Computed values

Formula; Symmetry; Functional; Volume [Å³/atom]
Sc2OCl; R-3m, rhombohedral; r²SCAN+rVV10; 15
Sr2MgH6; P-3m1, trigonal; r2SCAN; 12
Hf2Co; I4/mcm, tetragonal; PBE; 18
MnFeSi; P-62m, hexagonal; r2SCAN; 12